Calculated properties

formula, symmetry, case, functional, remark, result
MgLaAg2Zn2, "P-3m1, #164", -, SevenNet-0 (machine-learned potential), -, formation energy -0.27 eV per atom
V4Au, "I4/m, #87", -, r2SCAN+SOC, -, density of states within about 0.2 eV of the Fermi level 1.011 states/eV per atom
Ca3SnF2, Cmcm, -, GGA-PBEsol, -, elastic Debye temperature 329.6 K
Mg6Al2N, Fm-3m, -, GGA-PBEsol, -, lowest optical phonon at the zone centre (negative if imaginary) 112.0 cm⁻¹; electron-phonon coupling constant λ 0.357; electrons' mean free path at 300 K 10.76 nm
Ca5Bi2O2, "P4/mmm, #123", -, HISS+SOC, -, electron effective mass 0.19 electron masses
BaAu3Ag2, "P6/mmm, #191", -, HSE, -, volume 22.5 Å³ per atom
Ga2AlAsSb2, "P3m1, #156", uniaxially strained by +0.75% along [0001], HSE, without LO-TO splitting, highest zone-center phonon 334 cm⁻¹
Mg2Cd2HgSe5, Imm2, -, r²SCAN, -, lowest optical phonon at the zone centre (negative if imaginary) 25.06 cm⁻¹; mean electronic relative permittivity 5.953; long-wavelength refractive index (mean over directions) 2.440